First-principles data

AgCuZrTe3 (C2/m) was studied in r2SCAN+rVV10, where its shear modulus G equals 22 GPa and its tensile modulus equals 56 GPa.
Within rev-vdW-DF2, Bi₂SnTe₄ (R3̄m) is found to have an enthalpy of formation of -0.3 eV/atom. Measurements on it find a formation enthalpy of -170.5 kJ/mol (298 K, EMF).
a (112̄0)-oriented Cd₁₂Li₃NaSr₂ surface (P6̄m2) was studied in r2SCAN, where its surface energy σ equals 0.7 J/m2.
Within r2SCAN, CaCd4O5 (I4/m) is found to have an enthalpy of formation of -1.7 eV/atom.